DFT results

We ran r2SCAN on CrVB2O6 in R-3 and found that its maximum on-site magnetic moment is 2.49 μ_B, its J_s is 0.66 T and its energy of the lowest non-ferromagnetic order relative to the ferromagnetic state is 8 meV per magnetic atom.
We ran r2SCAN+U on CrInFr4Cl8 in Cmmm and found that its maximum on-site magnetic moment is 2.92 μ_B, its J_s is 0.00 T and its energy of the lowest non-ferromagnetic order relative to the ferromagnetic state is -18 meV per magnetic atom.
We ran r2SCAN on NiTlCl3 in P63/mmc and found that its maximum on-site magnetic moment is 1.58 μ_B, its J_s is 0.00 T and its energy of the lowest non-ferromagnetic order relative to the ferromagnetic state is -10 meV per magnetic atom.
When Li2NiAl2O5 in Cm is calculated with r2SCAN, the maximum on-site magnetic moment is 1.62 μ_B and the energy of the lowest non-ferromagnetic order relative to the ferromagnetic state is 0.0 meV per magnetic atom.